DFT results

[r²SCAN-D4/SMD//B3LYP-D4] the aqueous cleavage of the Ge-Si bond of Ge(OH)F2-SiH3 (a cluster model of SiGe) by HF, 3 further explicit waters, etchant at 1 mol/L, associative path (remark: this method missed its lab check): complexation free energy at 25 °C (reactant complex minus separated reactants) = 20.1 kJ mol⁻¹, G_rel of the intermediate (adduct, 25 °C, separated reactants as reference) = 8.6 kJ mol⁻¹, free-energy change from the separated reactants to the second transition state (Ge–Si bond scission accompanied by hydrogen transfer) at 25 °C = 165.4 kJ mol⁻¹, free energy of the product complex with respect to the isolated reactants at 25 °C = -4.7 kJ mol⁻¹